DFT results

formula  symmetry  case  functional  remark  surface energy [J/m²]
ZnCoS$_2$  P$\bar{4}$m2  (100) surface plane  r²SCAN  -  0.7
Pt$_4$Ge$_3$Sb$_2$Te$_3$  R3  (2$\bar{1}$$\bar{1}$3) surface plane  r2SCAN+rVV10  may be polar  1.2